* MgZn₂Se₃ (magnesium zinc selenide) (space group I4̄m2), (100) face, 10.1 Å thin film: PBEsol+D3 VBM depth below vacuum 5.92 eV
* MnNi₃Ga intermetallic (space group C2/c): PBEsol calculated VBM–CBM gap 0.00 eV